Calculated properties

low-density amorphous InGaZnO4 (5.53 g/cm³), In atom (neighbours O at 2.05, 2.07, 2.13, 2.13 and 2.17 Å; nearest metal Ga at 2.94 Å; 2.67 Å from the defect) at interstitial H (charge +1; as a hydroxyl; nearest metals In at 2.6 Å, In at 2.7 Å, Zn at 2.8 Å, Zn at 3.0 Å and In at 3.1 Å) by HSE06 on r²SCAN geometries (remark: such values missed their lab check, which had only other elements; a learned potential made the glass) -> ¹¹⁵In NMR quadrupolar coupling parameter C_Q 233 MHz, quadrupolar asymmetry 0.31